Calculations on the reaction CH3N(C)CH2* → CH3N(C)CH* + H* on Ru(0001) with optB88-vdW//rev-vdW-DF2 (remark: the same calculation in rev-vdW-DF2 missed its lab check) yield an activation barrier relative to the adsorbed reactant of 0.74 eV.

Calculations on breakdown of Mo(C$_{6}$H$_{6}$)(CO) already adsorbed on molybdenum (110) into Mo(C$_{6}$H$_{6}$)* and CO* with optB88-vdW//rev-vdW-DF2 (remark: the same calculation in rev-vdW-DF2 missed its lab check; close to its periodic image, so may depend on the cell's size; an earlier saddle may be higher) yield an activation barrier relative to the adsorbed reactant of 0.61 eV.

With rev-vdW-DF2, we obtain for CHCHCHCCHCHO* → CHCHCHCCHCO* + H* on Ir(111) (remark: this method missed its lab check) an activation barrier relative to the adsorbed reactant of 0.23 eV.

Calculations on *CF$_{3}$CO → *CF$_{3}$ + *CO on Rh(111) (CO precoverage 4.0 nm⁻²) (A = 1.01 nm²) with rev-vdW-DF2 (remark: this method missed its lab check on clean surfaces' barriers) yield an activation barrier relative to the adsorbed reactant of 1.40 eV, a reverse E$_{a}$ relative to isolated adsorbed products of 2.12 eV and a transition-state energy relative to that on the clean surface, both referenced to the gas phase of 0.09 eV.